Calculated properties

La$_3$Pb (space group #221); PBE; formation energy per atom: -0.38 eV atom⁻¹
La$_2$Tl (space group #139); PBE; formation energy per atom: -0.26 eV atom⁻¹
CuAl$_4$Sb$_3$Te$_2$ (space group #5); PBE; formation energy per atom: -0.21 eV atom⁻¹
BeAl2Te4 (space group I-42m); HSE06+D3; formation energy per atom: -0.39 eV atom⁻¹
Ag$_2$PtO$_2$ (space group #164); r²SCAN; formation energy per atom: -0.23 eV atom⁻¹
Pd$_2$BiTe (space group #187); r²SCAN; formation energy per atom: -0.35 eV atom⁻¹
GaZrSbO$_6$ (space group #149); r²SCAN; formation energy per atom: -2.40 eV atom⁻¹
PaRu3 (space group Pm-3m); PBE; formation energy per atom: -0.35 eV atom⁻¹
LaPdBi (space group #129); r²SCAN; formation energy per atom: -0.64 eV atom⁻¹
GdNiAl (space group P-62m); r²SCAN; formation energy per atom: -0.55 eV atom⁻¹
ScPt$_3$B (space group #99); r²SCAN; formation energy per atom: -0.90 eV atom⁻¹
Si$_3$BC$_3$P (space group #156); r²SCAN; formation energy per atom: -0.27 eV atom⁻¹
Y$_2$Ru$_5$B$_4$ (space group #69); r²SCAN; formation energy per atom: -0.54 eV atom⁻¹
Al$_2$(CN$_2$)$_3$ (space group #12); r²SCAN; formation energy per atom: -0.50 eV atom⁻¹
Zn$_3$(PO$_4$)$_2$ (zinc orthophosphate) (space group #1); r2SCAN+rVV10; formation energy per atom: -2.16 eV atom⁻¹; vs experiment: Zn3(PO4)2 (phase not stated): formation enthalpy = -2892 kJ/mol (298 K)
ScTi$_3$Sb (space group #129); r2SCAN+rVV10; formation energy per atom: -0.50 eV atom⁻¹
CsNiRu$_2$Sb$_3$ (space group #71); r2SCAN+rVV10; formation energy per atom: -0.18 eV atom⁻¹
CdI2-type cobalt dioxide; r²SCAN; formation energy per atom: -1.00 eV atom⁻¹
Cu$_3$GeS$_3$Br (space group #6); r²SCAN; formation energy per atom: -0.39 eV atom⁻¹
thulium nickel phosphide TmNi2P2 (space group Pnma); r²SCAN; formation energy per atom: -1.06 eV atom⁻¹
CsCl-type ZrRh; r2SCAN+rVV10; formation energy per atom: -0.79 eV atom⁻¹
barium thorium nitride BaTh2N3 (space group P-3m1); r²SCAN; formation energy per atom: -1.54 eV atom⁻¹
La$_3$CuGaS$_7$ (space group #173); r²SCAN; formation energy per atom: -1.80 eV atom⁻¹
erbium nickel boride ErNi2B2 (space group C2/c); r²SCAN; formation energy per atom: -0.62 eV atom⁻¹
KW$_2$P$_3$ (space group #194); PBE; formation energy per atom: -0.37 eV atom⁻¹
BaAg2GeS4 (space group I-42m); r²SCAN; formation energy per atom: -0.93 eV atom⁻¹
Cs4LiTiO4 (space group I-4); PBE; formation energy per atom: -1.87 eV atom⁻¹
Au$_2$Al (space group #225); r2SCAN+rVV10; formation energy per atom: -0.27 eV atom⁻¹; vs experiment: Au2Al (γ): formation enthalpy = -104.7 kJ/mol
LiNbO3-type PbZnO$_3$; r2SCAN+rVV10; formation energy per atom: -1.28 eV atom⁻¹
NaErCdF$_6$ (space group #143); r²SCAN; formation energy per atom: -3.53 eV atom⁻¹
Pb(OH)2 (space group P21/m); r2SCAN+rVV10; formation energy per atom: -1.13 eV atom⁻¹; vs experiment: Pb(OH)2 (phase not stated): formation enthalpy = -515.9 kJ/mol, or -1.069 eV/atom (298 K, precipitated)
RhSiAs (space group #14); r²SCAN; formation energy per atom: -0.49 eV atom⁻¹